Computed values

r2SCAN gives a peroxide-type STH defect (q = +2) in a-InGaZnO4 (residing within a few Å of an O atom with states at the top of the valence band, original first shell: 1 Ga at 1.87 Å, 2 Zn at 1.94 and 2.07 Å) (remark: a learned potential made the glass; not checked against measurements, and a related check on crystals missed; a single hole may be bound too weakly; one site in one model; the holes would rather be in the valence band) an effective correlation energy U of -0.14 eV. HSE06 gives an O-site vacancy near the SiO2 (nitrided)/SiC (4H, polar faces) interface (Si-face 4H-SiC(0001) with nitrided SiO2, site bonded to 2 Si in the amorphous SiO2, 3.9 Å from interface 1) (remark: one site in one model; not converged with the cell's size; this method missed its lab check) an effective correlation energy U (charge +1) of -1.01 eV.